Simulation summary

Compound; Case; Theory; Force pulling the Mo back (at 162.01 fs) [eV/Å]; Force pulling the Mo back (at 206.92 fs) [eV/Å]
bare β-Mo2N(001); recoil ejection of Mo from the surface, kick along the outward normal to the Mo atom, which has 2 Mo-N bonds to the surface and lies 0.43 Å below the highest atom, 1.44 nm² cell at 0 K, one trajectory after a recoil of 7.835 eV; r2SCAN molecular dynamics; 0.43; 0.22